DFT results

At the HSE06 level, Ti2CO2 (space group I-4m2) (+3% strain along [100], no Poisson relaxation) shows a calculated minimum direct energy gap of 1.861 eV.
At the rev-vdW-DF2 level, SnSiO4 (space group Cmmm) shows a calculated minimum direct energy gap of 1.640 eV.
According to r²SCAN, B2NP (space group R3m) has a calculated minimum direct energy gap of 1.547 eV.
According to HSEsol, AlInAsSb (space group Pmm2) (on the lattice of AlInPSb) has a calculated minimum direct energy gap of 0.979 eV.